Calculated properties

At the PBEsol+SOC level, hexagonal AlRhU (P-62m) (under uniaxial strain of +0.75% in the [0001] direction) shows a density of states within about 0.2 eV of the Fermi level of 1.677 states/eV per atom, a largest spin moment on one atom of 1.377 μB and a largest orbital moment on one atom, in size of 1.485 μB. As measured, unstrained AlRhU (ZrNiAl type, P-62m) has an ordered moment of 0.94 μB (for U, polarized neutron diffraction). At the TM level, cubic Ni₇W (Fm-3m) shows a density of states within about 0.2 eV of the Fermi level of 0.932 states/eV per atom, a spin polarisation near the Fermi level of -38.57 % and a largest spin moment on one atom of 0.797 μB. At the rev-vdW-DF2 level, monoclinic PdTeI₂ (P2₁/m) (remark: doubtful: this method may have relaxed the cell to another structure than the given one) shows a density of states within about 0.2 eV of the Fermi level of 0.109 states/eV per atom. At the rSCAN level, tetragonal Cu₂Co₂Hf₃ (I4/mmm) (under 3 GPa) shows a density of states within about 0.2 eV of the Fermi level of 0.658 states/eV per atom, a spin polarisation near the Fermi level of -24.76 % and a largest spin moment on one atom of 1.312 μB.